## Al$_{2}$O$_{3}$ on (0001)-oriented Al$_{0.25}$Ga$_{0.75}$N, Al atom (bonded to 5 O at 1.77 to 2.25 Å; 3.3 Å from the defect's centre; 1.9 Å into the amorphous Al2O3 from the interface at the Ga face (0001) of Al0.25Ga0.75N) at interstitial H (charge +1; 0.7 Å into the amorphous Al2O3 from the interface at the Ga face (0001) of Al0.25Ga0.75N) in a stack
DFT-HSE06 results
remark: one small model of the interface; the glass has partly ordered; a bond of the stack has broken
Al IAO charge (ground state): 1.33 e